First-principles data

[PBE+D3(BJ)] tetragonal CaPbF₄ (No. 129): density = 5.660 g/cm³, mean distance to the nearest neighbour = 2.295 Å, lattice constant a = 4.448 Å, lattice constant c = 9.587 Å, mean distance from the Ca site to its 4 nearest neighbours = 2.367 Å
[DFT-PBEsol] cubic C (No. 227), (001) plane strained biaxially by -2%: density = 3.673 g/cm³, mean distance to the nearest neighbour = 1.522 Å, shortest distance from C to its first shell of neighbours = 1.522 Å, longest distance from C to its first shell of neighbours = 1.522 Å, strain normal to the (001) plane = 0.538 % [experimental value: unstrained C (diamond, Fd-3m): density 3.52 g/cm³ (natural)]
[DFT-PBEsol] trigonal Rb₄PtPdC₄ (No. 164): density = 4.457 g/cm³, mean distance to the nearest neighbour = 2.155 Å, lattice constant a = 5.339 Å, lattice constant c = 10.43 Å, mean distance from the Rb site to its 9 nearest neighbours = 3.367 Å
[DFT-PBE] Sr2SnZrO6 (P4/mmm): density = 5.614 g/cm³, mean distance to the nearest neighbour = 2.231 Å, lattice constant a = 4.156 Å, lattice constant c = 8.243 Å, mean distance from the Sn site to its 6 nearest neighbours = 2.065 Å
[DFT-PBE] trigonal CoNiSi (No. 156): density = 7.464 g/cm³, mean distance to the nearest neighbour = 2.328 Å, lattice constant a = 3.891 Å, lattice constant c = 4.945 Å, mean distance from the Co site to its 10 nearest neighbours = 2.484 Å
[DFT-PBEsol] rhombohedral ordered HgS₀.₅Se₀.₅ (No. 166): density = 9.827 g/cm³, mean distance to the nearest neighbour = 2.769 Å, lattice constant a = 3.937 Å, lattice constant c = 19.34 Å, mean distance from the Hg site to its 6 nearest neighbours = 2.787 Å
[DFT-PBE] VO2 (I41/amd): density = 4.180 g/cm³, mean distance to the nearest neighbour = 1.923 Å, lattice constant a = 3.764 Å, lattice constant c = 9.301 Å, shortest distance from V to another atom = 1.923 Å [experimental value: VO2 (P21/c): density 4.65 g/cm³ (specific gravity)]
[DFT-PBE] tetragonal LuTaO₄ (No. 115): density = 10.30 g/cm³, lattice constant a = 3.564 Å, lattice constant c = 5.327 Å [experimental value: LuTaO4 (phase not stated): density 9.75 g/cm³]
[DFT-PBEsol] trigonal Pd₂Ni₇Sn₃ (No. 156): density = 10.19 g/cm³, mean distance to the nearest neighbour = 2.510 Å, lattice constant a = 4.215 Å, lattice constant c = 10.38 Å, mean distance from the Ni site to its first shell of neighbours = 2.661 Å
[DFT-PBEsol] ZnGeSi2O7 (C2): density = 4.472 g/cm³, mean distance to the nearest neighbour = 1.681 Å, lattice constant a = 6.435 Å, lattice constant b = 7.958 Å, lattice constant c = 4.586 Å, β of the conventional cell = 104.5 °
[DFT (r2SCAN)] Pd4Au3Ag2Cd3 (P-3m1): density = 12.70 g/cm³, mean distance to the nearest neighbour = 2.775 Å, lattice constant a = 4.594 Å, lattice constant c = 11.23 Å, mean distance from the Cd site to its first shell of neighbours = 2.958 Å
[DFT-PBE] monoclinic Y₂TaNO₈ (No. 8): density = 5.424 g/cm³, mean distance to the nearest neighbour = 1.830 Å, lattice constant a = 14.98 Å, lattice constant b = 3.560 Å, lattice constant c = 5.752 Å, β of the conventional cell = 91.43 °
[DFT-PBEsol] orthorhombic LiNbO₃ (No. 38): density = 4.003 g/cm³, mean distance to the nearest neighbour = 1.874 Å, lattice constant a = 3.857 Å, lattice constant b = 5.482 Å, lattice constant c = 5.801 Å, mean distance from the Li site to its 12 nearest neighbours = 2.781 Å [experimental value: LiNbO3 (R3c): density 4.64 g/cm³ (298 K)]
[DFT-PBEsol] rhombohedral ordered Sn₀.₂₅Si₀.₇₅O₂ (No. 160): density = 2.343 g/cm³, mean distance to the nearest neighbour = 1.634 Å, lattice constant a = 5.440 Å
[DFT (r2SCAN)] trigonal CdZn₂Se₃ (No. 156), ordered, space group P3m1, 17% unlike pairs: density = 5.380 g/cm³, mean distance to the nearest neighbour = 2.495 Å, lattice constant a = 4.096 Å, lattice constant c = 20.40 Å
[DFT-PBEsol] orthorhombic K₂TaNbO₆ (No. 38): density = 3.789 g/cm³, mean distance to the nearest neighbour = 2.011 Å, lattice constant a = 5.742 Å, lattice constant b = 7.666 Å, lattice constant c = 8.921 Å, mean distance from the K site to its 4 nearest neighbours = 2.576 Å
[DFT-PBEsol] AlZnInO4 (R3m): density = 5.751 g/cm³, mean distance to the nearest neighbour = 1.946 Å, lattice constant a = 3.254 Å, lattice constant c = 25.62 Å, mean distance from the Al site to its 5 nearest neighbours = 1.881 Å
[PBE+D3(BJ)] trigonal V₂SSe₂Te (No. 156): density = 5.901 g/cm³, mean distance to the nearest neighbour = 2.471 Å, lattice constant a = 3.303 Å, lattice constant c = 12.49 Å, mean distance from the V site to its 6 nearest neighbours = 2.503 Å
[DFT (LDA)] cubic NaBaZrTaO₆ (No. 216): density = 6.587 g/cm³, mean distance to the nearest neighbour = 2.166 Å, lattice constant a = 8.107 Å, mean distance from the Ta site to its 6 nearest neighbours = 1.979 Å
[DFT-PBE] tetragonal PbGa₂Te₄ (No. 119): density = 6.451 g/cm³, mean distance to the nearest neighbour = 2.791 Å, lattice constant a = 6.133 Å, lattice constant c = 11.73 Å, mean distance from the Ga site to its 6 nearest neighbours = 2.963 Å
[r²SCAN+rVV10] trigonal VW₃Se₄Te₄ (No. 156): density = 8.560 g/cm³, mean distance to the nearest neighbour = 2.591 Å, lattice constant a = 3.428 Å, lattice constant c = 27.23 Å, mean distance from the V site to its 6 nearest neighbours = 2.588 Å
[DFT-PBE] rhombohedral Pb₇S₄Se₃ (No. 166), ordered, space group R3̄m, 14% unlike pairs: density = 7.619 g/cm³, mean distance to the nearest neighbour = 3.040 Å, lattice constant a = 4.307 Å, lattice constant c = 73.88 Å
[DFT-PBEsol] tetragonal Sb (No. 123): density = 7.049 g/cm³, mean distance to the nearest neighbour = 3.047 Å, lattice constant a = 3.068 Å, lattice constant c = 3.047 Å, mean distance from the Sb site to its 6 nearest neighbours = 3.061 Å [experimental value: Sb (hexagonal, R-3m): density 6.69 g/cm³ (293 K)]
[DFT-PBEsol] cubic Li₃Ge (No. 225): density = 2.658 g/cm³